clean Ta(110), ordered monolayer of the thiol C12H23F3S (R-SH → RS* + ½ H2, R = 12,12,12-trifluorododecyl), Γ = 3.72 molecules nm⁻², 2/cell | rev-vdW-DF2 | gauche defect count of the molecular tails: 0 per cell | avg. no. of bonds to substrate: 4 per molecule | average S–Ta bond length (molecule–surface): 2.59 angstrom